## CsRbLi2Br2Cl2 in Amm2
WC results
remark: doubtful: it includes the strain energy of another functional's geometry
alloy formation enthalpy from the Amm2 parent compounds CsRbLi2Br4 and CsRbLi2Cl4: 16.39 meV per atom

## CsRbLi2Br3Cl in Amm2
rSCAN results
remark: doubtful: it includes the strain energy of another functional's geometry
alloy formation enthalpy from the Amm2 parent compounds CsRbLi2Br4 and CsRbLi2Cl4: 9.656 meV per atom